Calculated properties

r²SCAN gives La4 O9 Y2 (C2/m) a formation energy of -3.71 eV per atom. r²SCAN gives Al6 Ba4 O13 (R32) a formation energy of -3.28 eV per atom. r²SCAN predicts that Mg1 N4 Zr3 (P6₃/mmc) has a formation energy of -1.79 eV per atom. r²SCAN gives Ca4AgZn3 (Pmm2) a formation energy of -0.26 eV per atom. r2SCAN+rVV10 gives Bi1 Pb2 Rb1 Se4 (R3̄m) a formation energy of -0.79 eV per atom. r2SCAN+rVV10 predicts that Cl1 Mo1 Se1 (P1̄) has a formation energy of -0.94 eV per atom. r2SCAN+rVV10 gives Hf1 O6 Pb2 (Pbcn) a formation energy of -1.95 eV per atom. r2SCAN+rVV10 predicts that K3 Te8 Y4 (R3̄m) has a formation energy of -1.55 eV per atom. HSEsol gives Cu15 Ga16 Te32 Tl1 (P1) a formation energy of -0.38 eV per atom. r²SCAN predicts that C9 Ge2 W10 (P6̄m2) has a formation energy of -0.06 eV per atom. r²SCAN gives Ru7 Ta1 Ti6 (R3̄) a formation energy of -0.79 eV per atom. r2SCANh predicts that Ag8 Al16 Cu7 In1 S32 (Cm) has a formation energy of -0.92 eV per atom. r2SCANh gives Li1 Mg7 N16 Y1 Zn15 (P3m1) a formation energy of -0.41 eV per atom. r2SCAN+U predicts that Ca2 Ni5 O12 (P1̄) has a formation energy of -1.30 eV per atom. r²SCAN predicts that Pd9Au2Hg2SnSb2 (Cmmm) has a formation energy of -0.33 eV per atom. r²SCAN gives Cu1 Mg1 O4 Sb1 (Imma) a formation energy of -1.66 eV per atom. r²SCAN gives H4 I5 In4 N1 (P4̄) a formation energy of -0.48 eV per atom. r2SCAN+D4 gives Cu2TaS4 (I-42m) a formation energy of -0.64 eV per atom. r²SCAN predicts that Co2 Ir1 Pt1 (Cmcm) has a formation energy of -0.05 eV per atom. r²SCAN gives N2 W1 (Pa3̄) a formation energy of 0.23 eV per atom. r2SCAN+rVV10 gives Cd1 S3 Sr2 (P3̄m1) a formation energy of -1.88 eV per atom. LDA gives Bi1 Pb1 Pd5 (Cm) a formation energy of -0.24 eV per atom. r2SCAN+U gives Fe2O3 (C2/m) a formation energy of -1.66 eV per atom. In the lab, Fe2O3 (R-3c) shows a formation enthalpy of -823 kJ/mol (298 K). r²SCAN predicts that N16 Na1 Sr7 Ti8 (P4mm) has a formation energy of -1.52 eV per atom. r²SCAN gives Ir1 O6 Rb3 Y1 (R3̄c) a formation energy of -1.89 eV per atom. r²SCAN gives Ag1 Mg2 Pd2 (P4/mbm) a formation energy of -0.46 eV per atom. r2SCAN+rVV10 gives As1 Li2 Na1 (Fm3̄m) a formation energy of -0.71 eV per atom. r²SCAN predicts that Mg1 Nd2 Ni1 O6 (P2₁/c) has a formation energy of -2.78 eV per atom. r2SCANh predicts that Be6 Cu1 In1 S14 Zn6 (R3) has a formation energy of -1.01 eV per atom. r2SCAN+rVV10 gives Li3 Nb4 O12 (P1) a formation energy of -2.69 eV per atom. r2SCAN+rVV10 predicts that SnTe (F-43m) has a formation energy of 0.10 eV per atom. Measurements on SnTe (Fm-3m) find a formation enthalpy of -59.4 kJ/mol. GGA-PBEsol gives Be1 Cu3 Mg2 (P6₃/mmc) a formation energy of -0.12 eV per atom.